r2SCAN+rVV10 predicts that the etch step *CuCl + *Cl → CuCl2(g) (the Cu is an adatom, and takes Cl from the terrace) on Cu(100) with 1.0×10¹⁴ Cl/cm² on its terrace (1.01 nm² cell) has a ΔE_ZPE for the activation barrier of -0.01 eV.
r2SCAN+rVV10 predicts that the reaction Ni(CO)4 → Ni(CO)3* + CO* (dissociative adsorption) on bare Ru(0001) (1.01 nm² cell) (remark: other bonds change too) has a zero-point correction to the activation barrier, from the start of the path of -0.01 eV, a ZPE correction to the apparent activation barrier, measured from the separated reactants of -0.03 eV and a ZPE contribution to the overall reaction energy, from the separated reactants to the product of -0.02 eV.
r2SCAN+rVV10 gives the reaction H* + H* → H2(g) (recombinative desorption) at the two atoms of one dimer (Si-H and Si-H) on otherwise clean (001) surface of Si0.5Ge0.5, 2×1 reconstructed (2.46 nm² cell) (remark: one random arrangement of the alloy) a zero-point vibrational energy correction to the barrier height of -0.11 eV and a ZPE correction to the reaction energy, with separated products as the final state of -0.16 eV.
r2SCAN+rVV10 gives the reaction MoCl5 → MoCl4* + Cl* (dissociative adsorption) on bare TiN film surface, (100) orientation (1.16 nm² cell) (remark: its electronic state is in doubt) a zero-point energy correction to the activation energy from the adsorbed state of -0.01 eV, a ZPE correction to the apparent activation barrier, measured from the separated reactants of 0.04 eV and a ZPE(adsorbed state before reaction) − ZPE(separated reactants) of 0.05 eV.
r2SCAN+rVV10 predicts that the reaction GeH4(g) + Cl* → GeH3* + HCl(g) (exchange with a surface group; the two bonds swap partners) at a surface Si atom on Si(001)-2x1:Cl (2.36 nm² cell) has a zero-point energy correction to the activation energy from the adsorbed state of -0.06 eV, a ZPE correction to the apparent activation barrier, measured from the separated reactants of -0.03 eV, a ZPE(adsorbed state before reaction) − ZPE(separated reactants) of 0.03 eV and a zero-point vibrational contribution to the energy of reaction, from isolated reactants to isolated products of -0.02 eV.
r2SCAN+rVV10 predicts that the reaction BH2* → BH* + H* (decomposition of an adsorbed fragment; the group's H moves to a surface C atom that is bonded to its site) at two bonded surface atoms (Si-BH2 and bare C) on 4H-SiC(11-20) that is otherwise covered with H (1.07 nm² cell) (remark: other bonds change too; the surface rearranged as it relaxed) has a zero-point correction to the activation barrier, from the start of the path of -0.09 eV.
r2SCAN+rVV10 gives the ligand transfer F* + In(CH3)3 → CH3* + InF(CH3)2, which hands CH3 to a top Si atom (originally bonded to 3 O and 1 F) on α-cristobalite SiO2(101) with an F coverage of 4.9 nm⁻² (1.63 nm² cell) a zero-point correction to the activation barrier from the adsorbed state of 0.02 eV, a zero-point vibrational energy correction to the TS energy, with separated reactants as the zero of energy of 0.06 eV, a ZPE correction to E_ads before reaction of 0.03 eV and a difference in zero-point vibrational energy between the separated products and the separated reactants of 0.03 eV.
r2SCAN+rVV10 predicts that the etch step (*N)2(*NH)ZrF + H2O(g) → (*N)2ZrF(OH)···*NH2 (H2O adding across the Zr-N back bond (to *NH); Zr in place of the reacting Si atom; the site also has a dative bond to *NH) on β-Si3N4(0001) with 6.0 NH2 and 6.0 NH per nm² (1.50 nm² cell) has a ZPE correction to the activation energy from the adsorbed state of -0.09 eV, a change in zero-point energy from the separated reactants to the transition state of 0.04 eV, a ΔE_ZPE of adsorption into the pre-reaction state of 0.14 eV and a ZPE(product) − ZPE(separated reactants) of 0.14 eV.
r2SCAN+rVV10 predicts that the reaction SiHCl3(g) → SiHCl2* + Cl* (dissociative adsorption) at the two atoms of one dimer (bare Si and bare Si) on H-terminated Si0.25Ge0.75(001)-(2×1) apart from the reaction site, pseudomorphically strained to Si (−3.0%) (2.36 nm² cell) (remark: one random arrangement of the alloy) has a zero-point energy correction to the activation energy from the adsorbed state of -0.01 eV, a ZPE correction to the apparent activation barrier, measured from the separated reactants of 0.00 eV, a ZPE(adsorbed state before reaction) − ZPE(separated reactants) of 0.01 eV and a ZPE contribution to the overall reaction energy, from the separated reactants to the product of 0.03 eV.
r2SCAN+rVV10 predicts that the etch step CF4(g) → CF3 (on 1 Ir) + F (on 1 Ir) (CF4 breaking its C-F bond) on bare Ir(111) (1.02 nm² cell) has a zero-point correction to the activation barrier from the adsorbed state of -0.10 eV, a zero-point vibrational energy correction to the TS energy, with separated reactants as the zero of energy of -0.09 eV, a ZPE correction to E_ads before reaction of 0.01 eV and a ZPE(product) − ZPE(separated reactants) of -0.05 eV.
r2SCAN+rVV10 predicts that the reaction SiH2Cl2(g) → SiH2Cl* + Cl* (dissociative adsorption) at the two atoms of one dimer (bare Si and bare Si) on otherwise H-covered Si(001)-2×1, with one As atom in the nearest like top site that isn't bonded to the site (no H on As, 2.36 nm² cell) has a zero-point energy correction to the activation energy from the adsorbed state of -0.01 eV, a ZPE correction to the apparent activation barrier, measured from the separated reactants of 0.00 eV, a ZPE(adsorbed state before reaction) − ZPE(separated reactants) of 0.01 eV and a ZPE contribution to the overall reaction energy, from the separated reactants to the product of 0.02 eV.
r2SCAN+rVV10 predicts that the etch step *OH + *OH → *O + H2O(g) (H2O forming from OH and a neighbouring OH; once the site has reacted with 2 HBr) on ZrO2(-111) (monoclinic phase, bare surface) (1.33 nm² cell) (remark: the initial surface may have a lower form; the saddle covers only a later part of the step) has a ΔE_ZPE for the activation barrier of -0.11 eV.
r2SCAN+rVV10 predicts that the reaction Zn(C2H5)2(g) → ZnC2H5* + C2H5* (dissociative adsorption) at the two atoms of one dimer (bare As and bare As) on clean GaAs(001)-c(4×4)β surface (the dimer is the middle one of its block, 1.28 nm² cell) (remark: other bonds change too; the saddle covers only part of the step) has a zero-point energy correction to the activation energy from the adsorbed state of -0.04 eV and a ZPE correction to the apparent activation barrier, measured from the separated reactants of -0.03 eV.
r2SCAN+rVV10 gives the reaction Ga(C2H5)3(g) + H* → Ga(C2H5)2* + C2H6(g) (exchange with a surface group; the molecule's C atom bonds to the surface group's H atom, and the rest of the molecule stays on the surface) at a surface P atom on H-covered InP(001), 2×2 reconstructed (one H on each dimer, 1.39 nm² cell) a zero-point energy correction to the activation energy from the adsorbed state of -0.05 eV, a ZPE correction to the apparent activation barrier, measured from the separated reactants of -0.05 eV, a ZPE(adsorbed state before reaction) − ZPE(separated reactants) of -0.01 eV and a zero-point vibrational contribution to the energy of reaction, from isolated reactants to isolated products of 0.08 eV.
r2SCAN+rVV10 predicts that the ligand transfer F* + SiHCl(CH3)2 → H* + SiFCl(CH3)2, which hands H to a top Hf atom (originally bonded to 5 F and 1 O) on amorphous HfO2 with 6.7 F per nm² (1.19 nm² cell) (remark: one patch of a glass that a learned potential made; the surface is metastable, as it has a lower form) has a zero-point correction to the activation barrier from the adsorbed state of 0.01 eV, a zero-point vibrational energy correction to the TS energy, with separated reactants as the zero of energy of 0.04 eV, a ZPE correction to E_ads before reaction of 0.03 eV and a difference in zero-point vibrational energy between the separated products and the separated reactants of -0.02 eV.
r2SCAN+rVV10 predicts that the reaction O-H* + HfCl4 → O-HfCl3* + HCl (first ligand exchange) on hydroxylated α-Al2O3(0001), with 15.3 bridging OH per nm² (1.37 nm² cell) has a zero-point energy correction to the activation energy from the adsorbed state of -0.15 eV, a ZPE correction to the apparent activation barrier, measured from the separated reactants of -0.12 eV and a ZPE(adsorbed state before reaction) − ZPE(separated reactants) of 0.03 eV.
r2SCAN+rVV10 gives the etch step PF3(g) → F (on 1 Ga) + PF2 (on 1 Ga and 1 N) (PF3 breaking its P-F bond) on GaN(10-10) (clean surface) (0.99 nm² cell) (remark: the path starts from an adduct; the saddle covers only a later part of the step) a ZPE correction to the activation energy from the adsorbed state of -0.01 eV.
r2SCAN+rVV10 gives the reaction N-H* + AlMe2Cl → N-AlMeCl* + CH4 (first ligand exchange) on AlN(10-10) passivated with NH2 on Al and H on N, one on each top-layer atom (0.93 nm² cell) a zero-point energy correction to the activation energy from the adsorbed state of -0.10 eV, a ZPE correction to the apparent activation barrier, measured from the separated reactants of -0.02 eV, a ZPE(adsorbed state before reaction) − ZPE(separated reactants) of 0.08 eV and a zero-point vibrational contribution to the energy of reaction, from isolated reactants to isolated products of 0.04 eV.
r2SCAN+rVV10 gives the ligand transfer F* + AlH(CH3)2 → H* + AlF(CH3)2, which hands H to a top Zr atom (originally bonded to 6 F) on β-ZrF4(100) surface (1.54 nm² cell) a zero-point correction to the activation barrier from the adsorbed state of -0.03 eV, a zero-point vibrational energy correction to the TS energy, with separated reactants as the zero of energy of 0.09 eV, a ZPE correction to E_ads before reaction of 0.12 eV and a difference in zero-point vibrational energy between the separated products and the separated reactants of 0.01 eV.
r2SCAN+rVV10 predicts that the reaction OH* + EtSH → SEt* + H2O (surface group's replacement) on hydroxyl-covered β-Ga2O3(010) surface bearing 5.8 terminal and 5.8 bridging OH groups nm⁻² (1.37 nm² cell) has a zero-point energy correction to the activation energy from the adsorbed state of -0.09 eV, a ZPE correction to the apparent activation barrier, measured from the separated reactants of -0.03 eV, a ZPE(adsorbed state before reaction) − ZPE(separated reactants) of 0.06 eV and a zero-point vibrational contribution to the energy of reaction, from isolated reactants to isolated products of 0.01 eV.
r2SCAN+rVV10 predicts that the reaction GeH4(g) → GeH3* + H* (dissociative adsorption) at the two atoms of one dimer (bare Ge and bare Ge) on clean Ge(001)-(2×1) under −1.5% biaxial strain (2.48 nm² cell) has a zero-point energy correction to the activation energy from the adsorbed state of -0.05 eV, a ZPE correction to the apparent activation barrier, measured from the separated reactants of -0.03 eV, a ZPE(adsorbed state before reaction) − ZPE(separated reactants) of 0.02 eV and a ZPE contribution to the overall reaction energy, from the separated reactants to the product of 0.03 eV.